{"compound": "N adatom on Ru(0001) precovered with 5.9 Cl atoms per nm²", "system": "supercell area of 1.02 nm²", "method": "rev-vdW-DF2", "shortest adsorbate-to-substrate N–Ru bond distance [Å]": 1.87}